Compound, Space group, System, Functional, d_max from Mo to its first coordination shell [Å], Strain perpendicular to the (001) plane [%]
WMo3O12, Pm, +1.2% biaxial strain in the (001) plane, rVV10, 2.213, -1.746